{"compound": "rutile GeO2", "space_group": "P42/mnm, tetragonal", "system": "Co_Ge, charge 0, spin 1/2, about D2h symmetry, nucleus: Ge with 6 O at 1.87 to 1.92 Å, 3.42 Å from the atom with the most spin, mean of 4 alike", "method": "PBEsol on HSE06 geometries", "e²qQ/h of ⁷³Ge [MHz]": 16.1, "site spin magnetisation (Voronoi-cell integration) [electrons]": -0.001}